Calculated properties

Calculations on gaseous WSCl3⁻ (triplet, anion of: trichlorosulfidotungsten) with ωB97X-D3(BJ) yield a maximum Cl–W–S valence angle of 116 degrees.

Calculations on gaseous WCl5(SH)⁻ (doublet, anion of: pentachloro(sulfanyl)tungsten) with ωB97X-D3(BJ) yield a maximum Cl–W–S valence angle of 178 degrees.